Calculated properties

[ωB97X-D3(BJ)] oxygen atom transfer between RhH(PF3)3 and N2O to give RhH(O)(PF3)3 and N2 in the gas phase: triplet-path TS entropy, step 1 of 2, at 298 K and 1 bar with respect to infinitely separated reactants = -146.4 J/(mol K), change in zero-point energy from the separated reactants to the transition state of step 1 in the 2-step triplet path = -5.4 kJ mol⁻¹
[ωB97X-D3(BJ)] gas-phase ligand-exchange reaction IrCl(CO)3 + SiH(CH3)3 → IrH(CO)3 + SiCl(CH3)3: S(TS) − ΣS(isolated starting reactants) at 298 K and 1 bar for step 2 of 2 on the singlet path = -186.2 J/(mol K), ΔE_ZPE (separated reactants → transition state of singlet step 2 of 2) = 4.5 kJ mol⁻¹